compound, symmetry, case, functional, remark, surface formation energy [J/m2], lab value
ordered GaP0.2As0.8, R3m, "(11-20) surface plane, 4.0 Å slab", DFT-PBEsol, -, 0.57, -
wurtzite AlP, -, "(10-10) surface plane, 13.4 Å slab", r2SCAN+D3(BJ), doubtful: it includes the strain energy of another functional's geometry, 1.06, -
face-centered cubic Pd, -, "(001) surface plane, 9.9 Å slab", EAM (force field), -, 1.36, "Pd (fcc, Fm-3m): mean surface energy = 2.1 J/m²"
YNi2B2C, I4/mmm, "(100) surface, 7.0 Å film", DFT-r2SCAN, -, 2.38, -
B31 NiSi, -, "(001) surface plane, 11.2 Å slab", SevenNet-l3i5 (machine-learned potential), -, 1.69, -
RhCoAl2, P4/mmm, "(110) surface plane, 6.2 Å slab", DFT-PBEsol, doubtful: it includes the strain energy of another functional's geometry, 2.34, -
HgZrS3, R-3c, "(11-20) surface, 13.2 Å film", MACE-MPA-0 (machine-learned potential), -, 0.25, -
wurtzite AlSb, P63mc, "(11-20) surface, 6.5 Å film", rSCAN, -, 0.61, -
PdNi, R-3m, "(10-10) surface plane, 5.4 Å slab", PET-OMat-S (machine-learned potential), -, 1.71, -
cubic SrSi2, -, "(001) surface plane, 6.6 Å slab", PBE+D3(BJ), doubtful: it includes the strain energy of another functional's geometry, 1.13, -
full-Heusler VFe2Al, -, "(110) surface plane, 4.0 Å slab", DFT-PBEsol, doubtful, 2.96, -
CoAg, P-6m2, "(11-20) surface plane, 5.3 Å slab", DFT (LDA), doubtful: it includes the strain energy of another functional's geometry, 1.75, -
NiAgCu2, I-4m2, "(100) surface plane, 5.5 Å slab", DFT-r2SCAN, -, 1.61, -
CoAgAl2, P4/mmm, "(110) surface plane, 4.0 Å slab", vdW-DF-C09, doubtful: it includes the strain energy of another functional's geometry, 1.91, -
IrPtO4, P-421m, "(100) surface, 9.1 Å film", DFT-PBE, -, 1.37, -
CdSnPAs, R3m, "(11-20) surface plane, 6.4 Å slab", DFT-PBEsol, -, 0.51, -
HfSnO4, P21/m, "(100) surface plane, 11.3 Å slab", DFT (LDA), doubtful: it includes the strain energy of another functional's geometry, 1.76, -
TaNbC, P3m1, "(11-20) surface plane, 9.3 Å slab", DFT-r2SCAN, -, 3.46, -
B3 AlAs, -, "(110) surface plane, 8.1 Å slab", BLYP, doubtful: it includes the strain energy of another functional's geometry, 0.58, -
Mo3Al, Immm, "(010) surface, 6.6 Å film", revPBE, doubtful: it includes the strain energy of another functional's geometry, 2.32, -
ordered Sc0.5Al0.5N, P4/mmm, "(110) surface plane, 6.4 Å slab", DFT-r2SCAN, doubtful: it includes the strain energy of another functional's geometry, 1.13, -
Zn3SSe2, Cmc21, "(100) surface plane, 17.6 Å slab", Stillinger-Weber (force field), -, 0.98, -
ordered Cd0.5Zn0.5O, R3m, "(11-20) surface plane, 6.7 Å slab", PET-OMat-S (machine-learned potential), -, 0.64, -
InGaNAs, R3m, "(11-20) surface plane, 5.6 Å slab", DFT (LDA), -, 0.90, -
ordered TiGe0.5Si1.5, C2221, "(110) surface plane, 6.0 Å slab", PET-MAD-S 1.6 (machine-learned potential), -, 1.68, -
ordered In0.2Ga0.4Al0.4As, Cm, "(010) surface plane, 4.1 Å slab", PET-MAD-S 1.6+D3(BJ) (machine-learned potential), -, 0.71, -
rocksalt SnSe, -, "(001) surface plane, 17.8 Å slab", DFT (LDA), -, 0.30, -
ordered In0.6Al0.4As, R3m, "(11-20) surface plane, 4.2 Å slab", DFT-r2SCAN, -, 0.52, -
hexagonal LaCl3, P63/m, "(0001) surface, 8.6 Å film", DFT-PBEsol, -, 0.37, -
Bi2NbVO8, I-4m2, "(100) surface plane, 11.1 Å slab", LDA+U, doubtful: it includes the strain energy of another functional's geometry, 0.53, -
ordered In0.25Al0.75, Pmmm, "(110) surface plane, 9.6 Å slab", DFT (LDA), doubtful: it includes the strain energy of another functional's geometry, 0.66, -
pyrite-type RuTe2, -, "(001) surface plane, 9.7 Å slab", DFT-PBE, -, 0.81, -